Calculated properties

FeOBr (space group Pmmn, no. 59)
functional: r2SCAN+U
formation energy: -1.2 eV per atom

Ho2PtBr2 (space group R-3m, no. 166)
functional: rev-vdW-DF2
formation energy: -1.5 eV per atom